Computed values

1. C₆H₂Cl₂O₄ (P2₁/c): TASK calculated minimum vertical band gap 1.357 eV
2. Sc8Cd3Ag (C2/m), +2.25% shear strain between [010] and [100]: PBEsol electronic density of states near the Fermi level (within about 0.4 eV) 1.385 states/eV per atom, ΔE vs. the undeformed cell 0.739 meV atom⁻¹, shear stress 0.545 GPa
3. Cs2Rb2HgSb2 (R-3m), +2% biaxial strain in the (0001) plane, other dimensions held: r2SCAN electron effective mass 0.29 m0
4. Ca2OF2 (P-3m1): PBEsol C33 109.6 GPa, C44 60.52 GPa, polycrystalline Poisson's ratio ν (Hill average) 0.299, polycrystalline longitudinal sound velocity 6.694 km s⁻¹, transverse acoustic velocity vT in polycrystalline form 3.587 km s⁻¹, ΘD (elastic) 501.0 K